Simulation summary

| Compound | Case | Method | Remark | Net Hf growth per cycle (400 °C) [atoms/nm²] | Net Si growth per cycle (400 °C) [atoms/nm²] |
|---|---|---|---|---|---|
| thermal ALD of HfSi on Si-terminated HfSi(210) (axes b < c < a) from Hf(N(CH<sub>3</sub>)<sub>2</sub>)4, then SiH<sub>2</sub>I<sub>2</sub> | doses: 10 Pa for 2 s then 100 Pa for 10 s, with 5 s purges | a mean-field microkinetic model on r2SCAN+rVV10//rev-vdW-DF2 (worse than guessing on published processes) | this model missed its lab check; growth from the precursor alone may be false; the model has no sink for the precursor's carbon, so any that stays limits growth; some by-products' volatility is assumed; saturation is unsure, as dense layers rebuild the surface; no growth of HfSi, with solid C favoured; that may be false, as this functional puts deposition too far uphill; not yet steady | 0.019 | 0.039 |